Mg4ZnSe5 (R3m), V on Mg's site, site 3a at 0 0 0.4 by hybrid DFT (HSE06) -> trap level Et − Ev (+/0) 1.64 eV, trap depth Ec − Et (+/0) 1.40 eV
Sc2Mo3O12 (Pbcn), interstitial H by DD-RSH-CAM -> trap level Et − Ev (+/0) 5.22 eV, trap depth Ec − Et (+/0) 2.17 eV, trap level Et − Ev (0/-) 7.26 eV, trap depth Ec − Et (0/-) 0.13 eV
KLaTe2 (R-3m), Ba dopant on a K site (Ba_K) by r2SCAN+rVV10 with HSE06 band edges -> trap level Et − Ev (+/0) 2.14 eV, trap depth Ec − Et (+/0) 0.06 eV
monoclinic ZrO2, vacancy–H complex (V_Zr–H_i) by DFT (r2SCAN) (remark: the host may rearrange around v_Zr–H_i(-5); v_Zr–H_i(-5) may not be converged; at or just beyond a band edge in HSE06) -> trap level Et − Ev (3-/5-) 4.45 eV
theta-Al2O3 (C2/m), Ga on Al's site next to Mg on Al's site by PBE0 -> trap level Et − Ev (+/0) 0.56 eV, trap level Et − Ev (0/-) 0.96 eV
YB3O6 (Ibam), Y vacancy by hybrid DFT (HSE06) (remark: further charges may be stable) -> trap level Et − Ev (+/2-) 1.86 eV, trap depth Ec − Et (+/2-) 5.07 eV, trap level Et − Ev (2-/3-) 2.06 eV, trap depth Ec − Et (2-/3-) 4.87 eV
Ba2LaNbO6 (C2/m), Zr dopant on a La site (Zr_La) by r2SCAN with HSE06 band edges (remark: further charges may be stable) -> trap level Et − Ev (2+/+) 1.04 eV, trap depth Ec − Et (2+/+) 3.54 eV
ordered In1.5Ga0.5O3 (R-3), Ga vacancy (V_Ga), site 3a at 0 0 0 by hybrid DFT (HSE06) (remark: further charges may be stable) -> trap level Et − Ev (2+/+) 0.51 eV, trap depth Ec − Et (2+/+) 2.49 eV, trap level Et − Ev (+/0) 1.52 eV, trap depth Ec − Et (+/0) 1.48 eV, trap level Et − Ev (0/3-) 1.89 eV, trap depth Ec − Et (0/3-) 1.10 eV
ordered ZnSe0.25S0.75 (P-43m), F dopant on a Se site (F_Se) by DD-RSH-CAM -> trap level Et − Ev (+/-) 2.87 eV, trap depth Ec − Et (+/-) 0.89 eV
Y2SiO5 (P21/c), Mg dopant on an Y site (Mg_Y), site 4e at 0.03 0.13 0.23 by DD-RSH-CAM -> trap level Et − Ev (2+/+) 1.89 eV, trap depth Ec − Et (2+/+) 6.28 eV, trap level Et − Ev (+/-) 2.19 eV, trap depth Ec − Et (+/-) 5.99 eV
ordered Mg0.5Zn0.5SnAs2 (I-4), Li dopant on a Mg site (Li_Mg) by hybrid DFT (HSE06) -> trap level Et − Ev (0/-) 0.02 eV, trap depth Ec − Et (0/-) 0.95 eV
La2WO6 (Pmn21), O vacancy, site 2a at 0 0.01 0.54 by hybrid DFT (HSE06) (remark: further charges may be stable) -> trap level Et − Ev (2+/+) 3.54 eV, trap depth Ec − Et (2+/+) 0.80 eV
CdTe, Te interstitial (Te_i) by hybrid DFT (HSE06) -> trap level Et − Ev (2+/+) 0.10 eV, trap depth Ec − Et (2+/+) 1.47 eV, trap level Et − Ev (+/0) 0.37 eV, trap depth Ec − Et (+/0) 1.20 eV
CaMgSi (Pnma), La dopant on a Ca site (La_Ca) by DD-RSH-CAM -> trap level Et − Ev (+/0) 0.19 eV, trap depth Ec − Et (+/0) 0.01 eV
MgSeO4 (Cmcm), interstitial H by hybrid DFT (HSE06) -> trap level Et − Ev (+/0) 3.79 eV, trap depth Ec − Et (+/0) 1.55 eV, trap level Et − Ev (0/-) 3.87 eV, trap depth Ec − Et (0/-) 1.47 eV
Ba4AgAuO6 (Cmcm), Au vacancy by hybrid DFT (HSE06) -> trap level Et − Ev (2+/+) 0.23 eV, trap depth Ec − Et (2+/+) 2.83 eV, trap level Et − Ev (+/0) 0.67 eV, trap depth Ec − Et (+/0) 2.39 eV, trap level Et − Ev (0/-) 1.23 eV, trap depth Ec − Et (0/-) 1.83 eV